Calculated properties

Within harmonic transition-state theory on RPBE//rev-vdW-DF2, the reaction Mo(C<sub>6</sub>H<sub>6</sub>)<sub>2</sub>* → Mo(cyclo[CCHCHCHCHCH])(C<sub>6</sub>H<sub>6</sub>)* + H* on the (321) surface of Mo precovered with 1.2 C<sub>6</sub>H<sub>6</sub> per square nanometre (1.67 nm² surface supercell) (remark: DFT didn't follow the whole path; may be too fast, as any rise to the separated fragments isn't counted) is found to have a log10 of the reactive sticking coefficient at 300 °C, neglecting site blocking by the layer of 0.0.

the reaction Ru(cymene)(tmm)* → Ru(tmm)* + cymene* on Ru(0001) precovered with 10.1 H per nm² (1.59 nm² cell, cymene: p-cymene, tmm: trimethylenemethane) was studied in harmonic transition-state theory on RPBE//rev-vdW-DF2 (remark: the search may have missed a lower arrangement of the layer; any barrier to entering the layer is left out; DFT didn't follow the whole path; may be too fast, as any rise to the separated fragments isn't counted), where its log10 of the reactive sticking coefficient at 300 °C, neglecting site blocking by the layer equals -25.9.